compound & symmetry & case & functional & remark & A_iso(⁶⁹Ga) [MHz] & axial hyperfine coupling constant b of ⁶⁹Ga (with A∥ = a + 2b) [MHz] \\
\hline
monoclinic gallium sesquioxide & - & zinc incorporated on the gallium sublattice, charge 0, spin 1/2, on the Ga site with 4 O at a mean 1.84 Å, about Cs symmetry, nucleus: Ga with 6 O at 1.93 to 2.14 Å, 4.7 Å from the atom with the most spin, mean of 2 alike & HSE06 hybrid DFT & the isotropic part lacks core polarization & -3.62 & 0.31 \\
gallium mononitride & - & interstitial hydrogen neighboring interstitial fluorine, charge +1, spin 1/2, about C1 symmetry, nucleus: Ga with 4 N at 1.93 to 1.96 Å, 4.32 Å from the atom with the most spin & HSE06 hybrid DFT & a lower, rearranged state exists; the isotropic part lacks core polarization & 16.7 & 4.68 \\
indium gallium zinc oxide & P2/m & interstitial hydrogen neighboring a zinc-on-gallium antisite, Ga and Zn ordered in rows, charge +1, spin 1/2, about C1 symmetry, nucleus: Ga with 5 O at 1.85 to 2.14 Å, 1.94 Å from the atom with the most spin & PBEsol on HSE06 geometries & the isotropic part lacks core polarization & -40.3 & 0.15 \\
gallium monophosphide & - & interstitial hydrogen, charge 0, spin 1/2, about C3v symmetry, nucleus: Ga with 4 P at 2.35 to 2.38 Å and 1 H at 2.53 Å, 3.9 Å from the atom with the most spin, mean of 3 alike & DD-PBE0 on HSE06 geometries & this charge is never the stable one; the isotropic part lacks core polarization & 238 & 7.70 \\
rutile (titanium(IV) oxide) & - & gallium incorporated on the titanium sublattice, charge +1, spin 1, about Cs symmetry, nucleus: Ga with 6 O at 1.93 to 2.02 Å, part of the defect, 2.02 Å from the atom with the most spin & DD-PBE0 on HSE06 geometries & the isotropic part lacks core polarization & -57.9 & -0.27 \\
gallium monoarsenide & - & interstitial arsenic, charge 0, spin 1/2, about Cs symmetry, nucleus: Ga with 4 As at 2.35 to 2.50 Å, 2.35 Å from the atom with the most spin & PBEsol on HSE06 geometries & the isotropic part lacks core polarization & -35.0 & -1.42 \\